DFT results

With r2SCAN, we obtain for a Zn atom (neighbours O at 1.88, 1.92, 2.07 and 2.18 Å; H at 1.74 Å; nearest metal Zn at 2.72 Å; 1.74 Å from the defect) at an O vacancy holding two H (charge +1; as two H on metals; the missing O was bonded to 2 In and 2 Zn; nearest metals In at 2.0 Å, In at 2.2 Å, Zn at 2.2 Å, Zn at 2.3 Å and Ga at 3.4 Å) in low-density a-InGaZnO4 (ρ = 5.24 g/cm³) (remark: a learned potential made the glass; the isotropic part lacks core polarization; this form is never the stable one in HSE06) a ⁶⁷Zn Fermi contact coupling constant of -54.1 MHz, a ⁶⁷Zn hyperfine coupling A_xx (smallest-magnitude principal value) of -40.3 MHz, an intermediate-magnitude principal component of the zinc-67 hyperfine interaction of -48.7 MHz and a principal value of A(⁶⁷Zn) with the largest magnitude of -73.4 MHz. Calculations on a Zn atom (neighbours O at 1.92, 1.97, 2.01 and 2.06 Å; nearest metal Zn at 2.76 Å; 4.6 Å from the defect) at an O vacancy (charge +1; the missing O was bonded to 1 Ga and 2 Zn; nearest metals Ga at 1.7 Å, Zn at 1.9 Å, Zn at 2.0 Å, Ga at 3.1 Å and Zn at 3.2 Å) in a-Ga-Zn-O (cation ratio Ga:Zn = 1:5) with r2SCAN (remark: not checked against measurements; a learned potential made the glass; the isotropic part lacks core polarization; this form is never the stable one in HSE06) yield a ⁶⁷Zn Fermi contact coupling constant of 7.7 MHz, a ⁶⁷Zn hyperfine coupling A_xx (smallest-magnitude principal value) of 6.6 MHz, an intermediate-magnitude principal component of the zinc-67 hyperfine interaction of 7.1 MHz and a principal value of A(⁶⁷Zn) with the largest magnitude of 9.4 MHz. Calculations on a Zn atom (neighbours O at 1.91, 1.95 and 2.00 Å; nearest metal Zn at 2.77 Å; 1.84 Å from the defect) at an O vacancy (charge +1; the missing O was bonded to 4 Zn; nearest metals Zn at 1.8 Å, Zn at 2.0 Å, Zn at 2.1 Å, Ga at 2.9 Å and Zn at 3.0 Å) in amorphous Ga-Zn oxide (Ga:Zn = 1:2) with r2SCAN (remark: not checked against measurements; a learned potential made the glass; the isotropic part lacks core polarization; this form is never the stable one in HSE06) yield a ⁶⁷Zn Fermi contact coupling constant of 136 MHz, a ⁶⁷Zn hyperfine coupling A_xx (smallest-magnitude principal value) of 126 MHz, an intermediate-magnitude principal component of the zinc-67 hyperfine interaction of 130 MHz and a principal value of A(⁶⁷Zn) with the largest magnitude of 152 MHz. Calculations on a Zn atom (neighbours O at 1.87, 1.96, 2.01 and 2.08 Å; nearest metal Zn at 2.93 Å; 3.71 Å from the defect) at interstitial H (charge 0; as H on metal; nearest metals Zn at 1.7 Å, Zn at 1.7 Å, Zn at 2.8 Å, Zn at 3.0 Å and Zn at 3.1 Å) in amorphous 1:3:6 indium-gallium-zinc oxide with HSE06 on r2SCAN geometries (remark: a learned potential made the glass; the structure isn't a minimum in HSE06; the isotropic part lacks core polarization; this form is never the stable one in HSE06) yield a ⁶⁷Zn Fermi contact coupling constant of -9.2 MHz, a ⁶⁷Zn hyperfine coupling A_xx (smallest-magnitude principal value) of -8.5 MHz, an intermediate-magnitude principal component of the zinc-67 hyperfine interaction of -9.1 MHz and a principal value of A(⁶⁷Zn) with the largest magnitude of -9.9 MHz.